{"compound": "defect complex of N_O and H near the interface of amorphous HfO₂ on amorphous In₂O₃", "system": "5.5 Å into the amorphous In2O3 from interface 1", "method": "TASK", "remark": "one site in one model; one charge is only metastable; the passivant doesn't stay bonded at the defect; a nearby site is lower; a lower state of another sort isn't counted; includes a wider rearrangement of the stack; an unsure charge correction; the same calculation in HSE06 missed its lab check", "+6/+5 CTL referenced to the VBM of amorphous In₂O₃ [eV]": 3.36}